Calculated properties

* β-Si3N4(0001) with 6.0 F and 6.0 NH per nm², reaction Si* + F* + CH3COOH(g) → Si(CH3COO)* + HF(g) at a top Si atom (originally bonded to 3 N and 1 F), 1.50 nm² cell: ωB97M-V//r2SCAN+rVV10 (remark: not checked against measurements) reaction energy of the ligand's uptake 0.46 eV
* wurtzite GaN (space group P63mc), As on N's site next to As on N's site, charge +1, spin 1/2, about Cs symmetry, nucleus: N with 4 Ga at 1.92 to 1.96 Å, 3.32 Å from the atom with the most spin, mean of 2 alike: DD-PBE0 on HSE06 geometries isotropic ¹⁴N hyperfine coupling a 10.2 MHz, axial ¹⁴N hyperfine coupling b (A∥ = a + 2b) 2.98 MHz, quadrupole coupling eQVzz/h of ¹⁴N 0.33 MHz, net spin on the atom (in its Voronoi cell) 0.059 electrons
* monoclinic HfO$_2$(001) bearing 7.6 bridging OH per nm² (hydroxylated), reaction O-H* + (O)2SiCl2* → (O)3SiCl* + HCl (later ligand exchange; following O-H* + SiCl4 → O-SiCl3* + HCl and then O-H* + O-SiCl3* → (O)2SiCl2* + HCl; the grafted Si is bonded to three O of the surface), in-plane supercell area of 1.06 nm²: r2SCAN+rVV10 (remark: the saddle covers only part of the step; the saddle may be that of another motion) zero-point correction to the activation barrier -0.10 eV
* Si DB (N_3 back-bonds) with added F, Si$_3$N$_4$ on polar Al$_{0.25}$Ga$_{0.75}$N, near-interface, interface 2 between Al$_{0.25}$Ga$_{0.75}$N (N face, (000$\bar{1}$)) and amorphous Si$_3$N$_4$, 5.1 Å into the Si$_3$N$_4$: HSE06 hybrid DFT (remark: one site in one model; the site was built around H, so may be tight; a lower structure may be missing; not checked against measurements) passivation reaction energy (negative if exothermic) exchanging atoms with F2 molecules (Fermi level at mid-gap of Al0.25Ga0.75N) -5.71 eV, passivation reaction energy (negative if exothermic) from HF, releasing 1/2 H2 (Fermi level at mid-gap of Al0.25Ga0.75N) -2.81 eV
* aqueous [Pt(C2H4NO2)(OH)3(H2O)], octahedral, singlet, ligand bound by 1 amine N and 1 carboxyl O; ligand, in any protonation state: glycinate: ωB97M-V/SMD//B3LYP-D4 with no outer waters HOMO energy -10.104 eV, LUMO energy (may be a diffuse state) 0.267 eV, continuum solvation energy -177.1 kJ/mol, dipole moment 11.66 D
* shorted Ru(0001)/t-HfO$_2$(100) (P42/nmc)/Ru(0001) capacitor, 8 cation planes thick, clamped to the polar phase's lattice, pseudocubic indices, fourfold axis in the plane along the polar phase's long axis, hcp Ru strained to fit the film, abrupt single-domain model: TASK on r2SCAN+rVV10 geometries (remark: not checked against measurements; the electrode is strained by up to 6.4%; the film's middle turned polar) out-of-plane electric field in the film (magnitude) 2.6 MV/cm
* monolayer of MoS2, then modified (added O: 5.7 per nm²), recoil ejection of S from the surface, kick along the outward normal to the S atom, which has 2 S-Mo and 1 S-S bonds to the surface and lies 4.55 Å below the highest atom, 1.40 nm² cell at 0 K: r2SCAN molecular dynamics (remark: not checked against measurements; it passes close to another atom) threshold recoil energy 6.62 eV, ratio of the threshold recoil energy to the frozen-atom removal energy 1.35
* α-cristobalite SiO2(101) with 4.9 single silanols per nm², band of the Si-O stretch of OH bonded to Si (the lower in wavenumber of 2 such; one mode per cell) at the reacting site after the step O-SiMe3* + SiH(NMe2)3 → O-SiH(NMe2)2* + SiMe3(NMe2) (earlier: SiMe3(NMe2) binds at O-H and loses NMe2 as HNMe2), 1.6 nm² cell: rev-vdW-DF2 (remark: the product may have lower forms) mean length of the stretching bonds 1.644 Å
* amorphous indium gallium zinc oxide with an atomic ratio of In:Ga:Zn = 2:1:3, Ga atom (bonded to 4 O; 3.03 Å from the defect) at an O vacancy (charge 0; the missing O was bonded to 2 In and 1 Zn; nearest metals Zn at 1.3 Å, In at 2.1 Å, In at 2.2 Å, Ga at 2.9 Å and Ga at 3.0 Å): r2SCAN meta-GGA (remark: such values missed their lab check; a learned potential made the glass; the sign means little, as η is near 1) quadrupole coupling C_Q of ⁷¹Ga 9.7 MHz, field-gradient asymmetry η 0.92
* zinc oxide, Sn$_\text{Zn}$–Si$_\text{Zn}$ center, charge +2, Cs symmetry, local vibrational mode: the 2nd highest of 6: r2SCAN meta-GGA (remark: its lab check passed, but had no case like this) harmonic wavenumber 849 cm-1, harmonic wavenumber (³⁰Si in place of ²⁸Si at the defect's Si) 837 cm-1
* cubic rocksalt (B1) GaN with lithium and phosphorus substituting 4.17% and 4.17% of the cations, respectively, σ = 0, single SQS configuration, Ga$_{44}$Li$_2$P$_2$N$_{48}$: r2SCAN meta-GGA (remark: not checked against measurements) lattice constant a 4.223 Å
* amorphous In2O3, O atom (bonded to 3 In; 3.40 Å from the defect) at an O vacancy (charge +2; the missing O was bonded to 3 In; nearest metals In at 2.0 Å, In at 2.1 Å, In at 2.2 Å, In at 3.4 Å and In at 3.6 Å): LAK on r2SCAN geometries (remark: such values missed their lab check; a learned potential made the glass) quadrupole coupling C_Q of ¹⁷O 4.39 MHz
* layered hexagonal GaN alloyed with Mg and Sn (16.7% and 16.7% of the cation sublattice, respectively), flat layers imposed, σ = 0, single SQS configuration, Ga$_{32}$Mg$_8$Sn$_8$N$_{48}$: HSE06 on r2SCAN+rVV10 geometries (remark: not checked against measurements) energy relative to the wurtzite phase 352.7 meV per formula unit
* monoclinic zirconia, Ti$_\text{Zr}$–Ge$_\text{Zr}$ center, charge +1, spin 1/2, about C1 symmetry, nucleus: Ge with 5 O at 1.86 to 1.97 Å, part of the defect, 2.82 Å from the atom with the most spin: HSE06 hybrid DFT (remark: a lower, rearranged state exists; the isotropic part lacks core polarization) principal ⁷³Ge hyperfine value (smallest in size) 4.15 MHz, principal ⁷³Ge hyperfine value (middle in size) 4.23 MHz, principal ⁷³Ge hyperfine value (largest in size) 4.64 MHz
* GaAs(110) surface carrying 1.5 adsorbed bromine atoms per nm², with no adsorbates beforehand, surface area of 1.35 nm² per cell: r2SCAN+rVV10 number of broken back bonds in the cell 0
* zinc-blende InP (space group F-43m), Ga on P's site, charge -1, spin 1/2, about C1 symmetry, nucleus: P with 4 In at 2.56 to 2.58 Å, 4.21 Å from the atom with the most spin: HSE06 hybrid DFT (remark: the isotropic part lacks core polarization) principal ³¹P hyperfine value (smallest in size) 58.4 MHz, principal ³¹P hyperfine value (middle in size) 60.5 MHz, principal ³¹P hyperfine value (largest in size) 126 MHz
* amorphous indium gallium zinc oxide with an atomic ratio of In:Ga:Zn = 1:1:2, Zn atom (bonded to 5 O; to 4 O without the defect; 2.23 Å from the defect) at interstitial H (charge -1; as a hydroxyl; nearest metals Zn at 2.2 Å, In at 2.4 Å, Zn at 2.4 Å, Zn at 2.7 Å and Zn at 3.0 Å): LAK on r2SCAN geometries (remark: such values missed their lab check; a learned potential made the glass; it may ionize in a larger cell; metals trap two of the electrons, and in HSE06 such forms are almost never as stable as charge +1) quadrupole coupling C_Q of ⁶⁷Zn -6.4 MHz
* gas-phase dissociative ionization e⁻ + TiCl(NMe2) → TiCl + NMe2⁺ (rearranged) + 2 e⁻: r2SCAN-D4//ωB97X-D3(BJ) (remark: not checked against measurements) thermochemical threshold energy at 0 K 9.49 eV
* amorphous indium gallium zinc oxide with an atomic ratio of In:Ga:Zn = 1:1:4, O atom (bonded to 1 In, 1 Ga and 2 Zn; 3.24 Å from the defect) at an O vacancy (charge +2; the missing O was bonded to 1 In and 3 Zn; nearest metals Zn at 1.8 Å, Zn at 2.0 Å, Zn at 2.2 Å, In at 2.4 Å and Ga at 3.5 Å): LAK on r2SCAN geometries (remark: such values missed their lab check; a learned potential made the glass) quadrupole coupling C_Q of ¹⁷O 2.33 MHz
* amorphous In-Ga-O with In:Ga = 2:1, In atom (bonded to 6 O at 2.07 to 2.43 Å), non-defective cell, melt-quench realization 4: LAK on r2SCAN geometries (remark: such values missed their lab check, which had only other elements; a learned potential made the glass) quadrupole coupling C_Q of ¹¹⁵In 218 MHz
* [Mn(NO$_3$)(H$_2$O)$_5$]⁺(aq) + NO$_3$⁻(aq) ⇌ [Mn(NO$_3$)$_2$(H$_2$O)$_4$](aq) + H$_2$O, ligand, in any protonation state: nitrate: PBE0-D3(BJ)/SMD//B3LYP-D4 with no outer waters (remark: the same calculation in ωB97M-V/SMD missed its lab check; the method's mean absolute error on like measurements is 10.0 log units) log10 of the binding constant at 25 °C 0.2
* galena (PbS) (space group Fm-3m), interstitial C: HSE06 hybrid DFT (remark: a lower state may be missing; a charge may not be stable; this method missed its lab check) highest stable charge 4 e, lowest stable charge -2 e
* 6-fold site of α-AlF$_3$(01$\bar{1}$2), reaction Al(NMe3)2* + 3 F* → Al vacancy + AlF3(NMe3)2(g) at a top Al atom (originally bonded to 6 F), surface area of 1.92 nm² per cell: rev-vdW-DF2//r2SCAN+rVV10 (remark: not checked against measurements; a state may be metastable) desorption energy of the etch product 3.29 eV
* cubic trimolybdenum silicide (space group Pm$\bar{3}$n), vanadium-for-Si substitution: r2SCAN meta-GGA Bader charge of V 0.75 e, magnetic moment of V 0 μB, relaxation volume 3.0 Å³, shortest V-Mo distance 2.74 Å
* excess Ir atom in non-crystalline GeO$_2$, charge state -1, E$_F$ at midgap, averaged over the lowest-energy site of each cell: r2SCAN+rVV10 on r2SCAN geometries (remark: not checked against measurements; a learned potential made the glass) solution energy (against bulk Ir) 3.75 eV, solution energy (against a free Ir atom) -3.82 eV
* hydrogen-covered germanium (001) 2×1 surface, reaction Si3H8(g) + H* → Si2H5* + SiH4(g) (exchange with a surface group; the molecule's Si atom gives one of its own H atoms to the leaving group, and takes the surface's) at a surface Ge atom, A = 2.56 nm² per surface cell: RPBE//r2SCAN+rVV10 (remark: not checked against measurements) activation barrier (from the adsorbed state) 1.52 eV, transition-state energy (relative to the separated reactants) 1.94 eV, reverse barrier (from the adsorbed products) 1.86 eV, overall barrier (largest rise from any state to a later one, desorption included) 1.94 eV
* α-quartz germanium dioxide (space group P3$_1$21), N$_\text{O}$–Hf$_\text{Ge}$ center, charge +1, spin 1, about C1 symmetry, nucleus: O with 2 Ge at 1.73 to 1.74 Å, 2.7 Å from the atom with the most spin: DD-PBE0 on HSE06 geometries isotropic ¹⁷O hyperfine coupling a -8.87 MHz, axial ¹⁷O hyperfine coupling b (A∥ = a + 2b) -1.85 MHz, quadrupole coupling eQVzz/h of ¹⁷O -7.63 MHz, net spin on the atom (in its Voronoi cell) 0.022 electrons
* hydroxylated α-Al2O3(0001), with 15.3 bridging OH per nm², Zr atom (in a molecule with no bond to the surface; bonded to 3 N and 5 C) of intact adsorbed ZrCp(NMe2)3, coverage 0.73 per nm²: r2SCAN on r2SCAN+rVV10 geometries Bader charge of Zr (ground state) 2.28 e, Bader charge of Zr (with the core hole, counting its charge) 2.15 e, adsorbate's gain of Bader electrons with the core hole (which overstates the charge transfer) 0.07
* interstitial H near the interface of amorphous La2O3 on amorphous SiO2, 1.8 Å into the amorphous La2O3 from interface 2, bonded to 1 O at charge +1, bonded to 3 La at charge -1: TASK (remark: one site in one model; includes a wider rearrangement of the stack; not converged with the cell's size; the same calculation in HSE06 missed its lab check) transition level above valence band of amorphous La2O3 (+1/-1) 2.25 eV
* [V(H$_2$PO$_4$)(H$_2$O)$_5$]2+ (solvent: water), octahedral, triplet, ligand bound by 1 phosphoryl O, protonated at phosphoryl O ×2; ligand, in any protonation state: phosphate: B3LYP-D4/C-PCM with no outer waters bond length from V to the ligand's phosphoryl O 1.928 Å, shortest bond length from V to water 2.031 Å, longest bond length from V to water 2.055 Å
* SiBr$_2$N(CH$_3$)$_2$(a) → N(CH$_3$)$_2$(a) + SiBr$_2$(a) at the Si-terminated Mo$_5$Si$_3$(110) surface: harmonic transition-state theory on rev-vdW-DF2 (remark: this method missed its lab check on barriers) log10 of the forward rate constant in s⁻¹ (200 °C) 8.3, log10 of the forward rate constant in s⁻¹ (300 °C) 9.3, log10 of the forward rate constant in s⁻¹ (400 °C) 9.9, log10 of the backward rate constant in s⁻¹ (300 °C, per site at unit coverages) 3.1
* amorphous indium gallium zinc oxide with an atomic ratio of In:Ga:Zn = 5:1:6, H atom (neighbours Zn at 1.60 Å (which has 3 O), Zn at 1.69 Å (4 O); nearest O at 2.27 and 2.57 Å) at an O vacancy with one H 2.4 Å away (charge 0; as H on metal; the missing O was bonded to 2 In and 2 Zn; the metals nearest to the vacant site are In at 1.8 Å, In at 2.0 Å, In at 2.5 Å, Zn at 2.5 Å and Zn at 2.8 Å): LAK on r2SCAN geometries (remark: a learned potential made the glass; it may ionize in a larger cell; this form is never the stable one in HSE06) net s spin on the atom (in its PAW sphere) 0.016 electrons